DFT results

crystal  symmetry  theory  bulk modulus [GPa]
L10 NiCu  P4/mmm, No. 123  DFT-PBEsol  205